First-principles data

Crystal	System	Theory	Remark	Reaction threshold energy from thermochemistry at 0 K [eV]
gas-phase dissociative electron attachment e⁻ + GeCl2(OMe) → GeCl2⁻ + OCH3	-	PBE0-D3(BJ)//ωB97X-D3(BJ)	not checked against measurements	0.14
the gas-phase dissociative ionization e⁻ + ReO3(NH2) → ReO2(NH2)⁺ + O + 2 e⁻	-	B2GP-PLYP-D3(BJ)//ωB97X-D3(BJ)	not checked against measurements	14.87
electron-attachment-induced OH loss from gas-phase Co(OH)2 giving Co(OH)⁻	-	CCSD(T)//ωB97X-D3(BJ)	not checked against measurements	3.24
gas-phase negative ion formation via e⁻ + InClI2 → InClI⁻ + I	-	PBE0-D3(BJ)//ωB97X-D3(BJ)	not checked against measurements	-0.64
the gas-phase dissociative ionization e⁻ + Ir(acac)(CO) → Ir(CO)⁺ + acac + 2 e⁻	acac: acetylacetonato	ωB97M-V//ωB97X-D3(BJ)	not checked against measurements	11.92
gas-phase EI fragmentation pathway POI + e⁻ → PO + I⁺ + 2e⁻	-	ωB97M-V//ωB97X-D3(BJ)	not checked against measurements	12.58
electron attachment to an isolated Hf(OH)4 molecule with dissociation into neutral Hf(OH)3 and the OH⁻ anion	-	CCSD(T)//ωB97X-D3(BJ)	not checked against measurements	3.87
the gas-phase dissociative electron attachment e⁻ + TaCl2(NMe2) → TaCl(NMe2) + Cl⁻	-	PBE0-D3(BJ)//ωB97X-D3(BJ)	not checked against measurements; a ground state's spin is unsure	1.33
SiF2(NH2)⁺ + F + 2e⁻ channel in electron ionization of gaseous SiF3(NH2)	-	r²SCAN-D4//ωB97X-D3(BJ)	not checked against measurements	14.52
gas-phase dissociative ionization e⁻ + SiMe(NC4H8) → Si(NC4H8) + CH3⁺ + 2 e⁻	ligand: pyrrolidino	B2GP-PLYP-D3(BJ)//ωB97X-D3(BJ)	not checked against measurements	12.78
gas-phase ion-pair dissociation e⁻ + HfHF → HfF⁺ + H⁻ + e⁻	-	r²SCAN-D4//ωB97X-D3(BJ)	not checked against measurements	9.15
electron-impact ion-pair formation from gas-phase C2F5CH2OH producing C2F5⁻ and CH2OH⁺	parent molecule: 2,2,3,3,3-pentafluoro-1-propanol	B2GP-PLYP-D3(BJ)//ωB97X-D3(BJ)	not checked against measurements	9.54
gas-phase dissociative ionization e⁻ + CuCp(CO) → Cu(CO) + Cp⁺ + 2 e⁻	-	PBE0-D3(BJ)//ωB97X-D3(BJ)	not checked against measurements	11.93
the gas-phase ion-pair formation e⁻ + GaMeBr → GaBr⁻ + CH3⁺ + e⁻	-	B2GP-PLYP-D3(BJ)//ωB97X-D3(BJ)	not checked against measurements	10.34
gas-phase negative ion formation via e⁻ + HfHCl → HfCl⁻ + H	-	B2GP-PLYP-D3(BJ)//ωB97X-D3(BJ)	not checked against measurements	2.42
gas-phase EI fragmentation pathway CrOCl + e⁻ → CrCl + O⁺ + 2e⁻	-	CCSD(T)//ωB97X-D3(BJ)	not checked against measurements; a large triples correction	18.70
the gas-phase dissociative ionization e⁻ + TeMe(CF3) → TeMe + CF3⁺ + 2 e⁻	-	PBE0-D3(BJ)//ωB97X-D3(BJ)	not checked against measurements	11.23
gas-phase dissociative electron attachment e⁻ + MoCp(CO) → MoCp⁻ + CO	-	r²SCAN-D4//ωB97X-D3(BJ)	not checked against measurements; a ground state's spin is unsure	1.33
the gas-phase ion-pair formation e⁻ + Co(O)H2 → Co(O)H⁺ (rearranged) + H⁻ + e⁻	-	B2GP-PLYP-D3(BJ)//ωB97X-D3(BJ)	not checked against measurements; spin-contaminated; a species has a lower, rearranged form; the neutral has a lower form	6.50
gas-phase ion-pair formation e⁻ + Cu(NMe2)2 → Cu(NMe2)⁺ + NMe2⁻ + e⁻	-	PBE0-D3(BJ)//ωB97X-D3(BJ)	not checked against measurements; a structure keeps a stray imaginary mode	8.91
the gas-phase ion-pair formation e⁻ + CHFBrI → CHFBr⁺ + I⁻ + e⁻	-	CCSD(T)//ωB97X-D3(BJ)	not checked against measurements	7.42
dissociative electron ionisation of isolated Co(O)H2 to Co(O)H⁺ + H + 2e⁻ (cation rearranged)	-	B2GP-PLYP-D3(BJ)//ωB97X-D3(BJ)	not checked against measurements; the double hybrid and the other functionals disagree; spin-contaminated; a species has a lower, rearranged form; the neutral has a lower form	7.01
gas-phase dissociative ionization e⁻ + AlCl3(NMe3) → AlCl3⁺ + NMe3 + 2 e⁻	-	r²SCAN-D4//ωB97X-D3(BJ)	not checked against measurements	12.97
gas-phase dissociative electron attachment e⁻ + ZnCl2(SMe2) → ZnCl2⁻ + Me2S	-	ωB97M-V//ωB97X-D3(BJ)	not checked against measurements	-0.34